Simulation summary

Compound	Symmetry	System	Theory	Remark	Result
cubic CaBa2SeO6	Fm-3m, #225	-	DFT-HSE06	-	largest normal-mode wavenumber at the simulation cell's Brillouin-zone center 740.0 1/cm; mixing energy relative to Ba3SeO6 and Ca3SeO6 in the R-3 structure -100.6 meV/atom
monoclinic ZnAt2	C2/c, #15	-	r2SCAN+D3(BJ)	-	largest normal-mode wavenumber at the simulation cell's Brillouin-zone center 185.8 1/cm
orthorhombic FeLiF4	Cmmm, #65	+0.8% [100] uniaxial strain	DFT-r2SCAN	-	largest normal-mode wavenumber at the simulation cell's Brillouin-zone center 538.7 1/cm; maximum local spin moment 4.119 μB; energy difference ΔE with respect to the unstrained lattice 0.364 meV/atom; σ (uniaxial, tension positive) 1.334 GPa
orthorhombic SbSF	Pnma, #62	-	PET-MAD-S 1.6+D3(BJ) (machine-learned potential)	-	largest normal-mode wavenumber at the simulation cell's Brillouin-zone center 350.1 1/cm
tetragonal tungstic oxide	P4/ncc, #130	under biaxial strain of +2% in the (001) plane	HISS	-	largest normal-mode wavenumber at the simulation cell's Brillouin-zone center 1123 1/cm; energy difference ΔE with respect to the unstrained lattice 11.76 meV/atom; average in-plane stress (σxx + σyy)/2 (tensile > 0) 8.446 GPa
monoclinic Bi2La2O4SeS	Pm, #6	-	r2SCAN+D4	-	largest normal-mode wavenumber at the simulation cell's Brillouin-zone center 443.7 1/cm; mixing energy relative to LaBiO2Se and LaBiO2S in the P21/m structure 2.913 meV/atom
rhombohedral ZrMgN2	R-3m, #166	-	PET-OMAD-S (machine-learned potential)	-	largest normal-mode wavenumber at the simulation cell's Brillouin-zone center 625.2 1/cm
cubic NbCsF3	Pm-3m, #221	-	PBEsol+D3(BJ)-ATM	doubtful: the cells may be in different spin or electronic states, so their differences needn't come from the stated change	largest normal-mode wavenumber at the simulation cell's Brillouin-zone center 457.0 1/cm
Si3GeO8	P-4	-	DFT-PBEsol	-	largest normal-mode wavenumber at the simulation cell's Brillouin-zone center 1125 1/cm; mixing energy relative to SiO2 and GeO2 in the I-42d structure 10.39 meV/atom
monoclinic lead chlorobromide	P2_1/m, #11	-	rVV10	-	largest normal-mode wavenumber at the simulation cell's Brillouin-zone center 178.5 1/cm
hexagonal Zr3N	P6_322, #182	-	PET-OMat-S (machine-learned potential)	-	largest normal-mode wavenumber at the simulation cell's Brillouin-zone center 498.1 1/cm
orthorhombic CaCsBr2Cl	Cmmm, #65	-	DFT-r2SCAN	-	largest normal-mode wavenumber at the simulation cell's Brillouin-zone center 259.1 1/cm; mixing energy relative to CsCaCl3 and CsCaBr3 in the P4/mbm structure 1.571 meV/atom
monoclinic Cu2Cs2TeSe	Pm, #6	-	DFT-HSE06	-	largest normal-mode wavenumber at the simulation cell's Brillouin-zone center 304.3 1/cm; mixing energy relative to CsCuSe and CsCuTe in the Cmcm structure 3.923 meV/atom
tetragonal lanthanum tantalate	I4_1/amd, #141	-	DFT-PBEsol	-	largest normal-mode wavenumber at the simulation cell's Brillouin-zone center 891.2 1/cm
orthorhombic indium(I) bromide	Cmcm, #63	-	DFT-HSE06	-	largest normal-mode wavenumber at the simulation cell's Brillouin-zone center 91.01 1/cm
monoclinic Bi2S2ICl	Pm, #6	-	rVV10	-	largest normal-mode wavenumber at the simulation cell's Brillouin-zone center 240.6 1/cm; mixing energy relative to BiSCl and BiSI in the P3m1 structure 7.026 meV/atom